{"compound": "a-HfO2 with F coverage of 6.7 nm⁻²", "system": "F atom (bonded to B, and to Hf of the surface; one of 2 alike) of intact adsorbed BF3, θ = 0.84 nm⁻²", "method": "r2SCAN+rVV10", "remark": "one small patch, and a learned potential made the glass; the surface is metastable, as it has a lower form", "bond length d(F-B) [angstrom]": 1.43, "d(F–Hf_surf) [angstrom]": 2.38, "height z (z = 0 at the top heavy atom of the adsorbate-free surface) [angstrom]": -1.4}